{"compound": "NaCaClBr2 (100)", "space_group": "Cmcm, no. 63", "system": "4.1 Å thin film", "method": "HSEsol", "E_vac − E_VBM [eV]": 7.62}